At the r2SCAN on HSE06 geometries level, hafnium replacing zirconium neighboring germanium replacing zirconium (Hf_Zr–Ge_Zr) in baddeleyite (ZrO2) (charge +1, spin 1/2, about C1 symmetry, nucleus: Ge with 6 O at 1.85 to 2.15 Å, part of the defect, 2.88 Å from the atom with the most spin) shows a quadrupole coupling eQVzz/h of ⁷³Ge of -20.7 MHz and a net spin on the atom (in its Voronoi cell) of -0.003 electrons. At the DD-RSH-CAM level, barium replacing zinc (Ba_Zn) in ordered Mg0.25Zn0.75Se [P-43m, no. 215] (ordered alloy) (remark: a further charge may be stable) shows a highest stable charge of 1 e and a lowest stable charge of 0.00 e.